## LuTiSi (space group P4/nmm), on the lattice of LuTiGe
HSE06 results
calculated VBM–CBM gap: 0.0 eV

## Ga (space group R-3m), at 2 GPa
PET-OMat-S (machine-learned potential) results
lowest zone-centre optic mode frequency (negative when imaginary): 53.82 cm^-1

## Mg3S2Se (space group Immm)
r²SCAN results
V/N: 19 Å³ per atom

## InNi₂Nb (space group P4/mmm)
OFR2 results
V/N: 15 Å³ per atom